Tb4O4(O2)Cl2 in C2/m, no. 12 by HSE06 hybrid DFT => E_f -3.2 eV atom⁻¹
Li18Zr9AsN17 in P3m1, no. 156 by r2SCAN meta-GGA => E_f -1.2 eV atom⁻¹
Sn2S3 in R-3, no. 148 by r2SCAN+rVV10 => E_f -0.4 eV atom⁻¹; vs experiment: Sn2S3 (Pnma): formation enthalpy = -63 kcal/mol (298 K)
SrCu3Ti4O12 in Im-3, no. 204 by r2SCAN+U => E_f -2.6 eV atom⁻¹
V4Ge2C3 in P6_3/mmc, no. 194 by r2SCAN meta-GGA => E_f -0.4 eV atom⁻¹
Zn16PdSn7O32 in C2/m, no. 12 by r2SCANh => E_f -1.7 eV atom⁻¹
LaBi3O6 in Ia-3, no. 206 by DFT (PBEsol) => E_f -1.8 eV atom⁻¹
Sc4Ge3Se in Cmcm by r2SCAN meta-GGA => E_f -1.1 eV atom⁻¹